Within r2SCAN with semicore states, an O atom (bonded to 3 In and 1 Zn at 2.01 to 2.23 Å) in amorphous indium zinc oxide with an atomic In:Zn ratio of 2:1 (pristine, quenched model 1) (remark: such values missed their lab check; a learned potential made the glass) is found to have a C_Q (e²qQ/h) of ¹⁷O of -2.88 MHz.
Within HSE06 on r2SCAN geometries, an O atom (bonded to 2 Ga and 1 Zn at 1.81 to 1.97 Å) in amorphous phase of In-Ga-Zn-O with 1:3:6 cation stoichiometry (pristine, quenched model 1) (remark: such values missed their lab check; a learned potential made the glass) is found to have a C_Q (e²qQ/h) of ¹⁷O of 6.01 MHz.
An O atom (bonded to 2 In and 2 Ga at 1.94 to 2.28 Å) in amorphous indium gallium oxide with an atomic In:Ga ratio of 1:1 (pristine, quenched model 3) was studied in LAK on r2SCAN geometries (remark: such values missed their lab check; a learned potential made the glass; the sign means little, as η is near 1), where its C_Q (e²qQ/h) of ¹⁷O equals -1.05 MHz.
An O atom (bonded to 1 In and 3 Zn; 3.32 Å from the defect) at an O vacancy holding one H (charge -1; as H on metal; the missing O was bonded to 1 In, 1 Ga and 2 Zn; nearest metals Zn at 1.8 Å, In at 2.0 Å, Ga at 2.2 Å, Zn at 2.3 Å and In at 3.4 Å) in a-InGaZnO4 model prepared by cooling at 270 K/ps was studied in HSE06 on r2SCAN geometries (remark: such values missed their lab check; a learned potential made the glass; it may ionize in a larger cell; metals trap two of the electrons, and in HSE06 such forms are almost never as stable as charge +1; includes a lasting rearrangement of the glass), where its C_Q (e²qQ/h) of ¹⁷O equals 2.71 MHz.
An O atom (bonded to 1 In and 3 Zn; 3.18 Å from the defect) at an O vacancy (charge +2; the missing O was bonded to 1 In and 3 Zn; nearest metals Zn at 1.9 Å, In at 2.1 Å, Zn at 2.2 Å, Zn at 3.1 Å and Zn at 3.2 Å) in amorphous indium zinc oxide with an atomic In:Zn ratio of 1:1 was studied in HSE06 on r2SCAN geometries (remark: such values missed their lab check; a learned potential made the glass), where its C_Q (e²qQ/h) of ¹⁷O equals -1.28 MHz.
An O atom (bonded to 3 In and 1 Ga; 1.78 Å from the defect) at an O vacancy (charge +2; the missing O was bonded to 2 In and 1 Ga; nearest metals In at 2.1 Å, Ga at 2.4 Å, In at 2.8 Å, In at 3.1 Å and In at 3.5 Å) in amorphous indium gallium oxide with an atomic In:Ga ratio of 3:1 was studied in r2SCAN meta-GGA (remark: such values missed their lab check; a learned potential made the glass; includes a lasting rearrangement of the glass), where its C_Q (e²qQ/h) of ¹⁷O equals -2.40 MHz and its η (EFG) equals 0.47.
An O atom (bonded to 2 In and 2 Zn; 3.03 Å from the defect) at an O vacancy holding one H (charge -1; as H on metal; the missing O was bonded to 1 In, 1 Ga and 2 Zn; nearest metals Ga at 1.5 Å, In at 1.9 Å, Zn at 2.2 Å, In at 3.0 Å and In at 3.6 Å) in amorphous phase of In-Ga-Zn-O with 2:1:2 cation stoichiometry was studied in r2SCAN meta-GGA (remark: such values missed their lab check; a learned potential made the glass; metals trap two of the electrons, and in HSE06 such forms are almost never as stable as charge +1), where its C_Q (e²qQ/h) of ¹⁷O equals -2.41 MHz and its η (EFG) equals 0.53.
Within r2SCAN meta-GGA, an O atom (bonded to 1 In and 2 Ga at 1.85 to 2.05 Å) in amorphous phase of In-Ga-Zn-O with 2:2:1 cation stoichiometry (pristine, quenched model 4) (remark: such values missed their lab check; a learned potential made the glass) is found to have a C_Q (e²qQ/h) of ¹⁷O of 6.93 MHz and a η (EFG) of 0.36.
An O atom (bonded to 2 In and 2 Zn at 1.92 to 2.17 Å) in amorphous phase of In-Ga-Zn-O with 2:1:1 cation stoichiometry (pristine, quenched model 1) was studied in LAK on r2SCAN geometries (remark: such values missed their lab check; a learned potential made the glass; the sign means little, as η is near 1), where its C_Q (e²qQ/h) of ¹⁷O equals 1.48 MHz.
An O atom (bonded to 3 Ga at 1.86 to 1.92 Å) in Ga2O3 with an amorphous structure (pristine, quenched model 1) was studied in r2SCAN with semicore states (remark: such values missed their lab check; a learned potential made the glass), where its C_Q (e²qQ/h) of ¹⁷O equals 4.84 MHz.
An O atom (bonded to 2 In and 1 Ga; 2.60 Å from the defect) at interstitial H (charge -1; as H on metal; nearest metals Zn at 1.7 Å, In at 1.8 Å, Ga at 2.8 Å, In at 3.2 Å and Zn at 3.2 Å) in amorphous In-Ga-Zn oxide (In:Ga:Zn = 1:3:2) was studied in HSE06 on r2SCAN geometries (remark: such values missed their lab check; a learned potential made the glass; the structure isn't a minimum in HSE06; usually not the lowest form at this charge), where its C_Q (e²qQ/h) of ¹⁷O equals 4.43 MHz.
Within r2SCAN meta-GGA, an O atom (of a hydroxyl; neighbours Zn at 2.06 Å (which has 5 O), In at 2.17 Å (6 O), In at 2.39 Å (5 O); H at 1.015 Å; 1.01 Å from the defect) at interstitial H (charge -1; as a hydroxyl; nearest metals Zn at 2.4 Å, In at 2.6 Å, In at 2.7 Å, In at 2.7 Å and In at 2.8 Å) in amorphous In-Ga-Zn oxide (In:Ga:Zn = 5:1:3) (remark: such values missed their lab check; a learned potential made the glass; it may ionize in a larger cell; metals trap two of the electrons, and in HSE06 such forms are almost never as stable as charge +1) is found to have a C_Q (e²qQ/h) of ¹⁷O of -3.01 MHz and a η (EFG) of 0.58.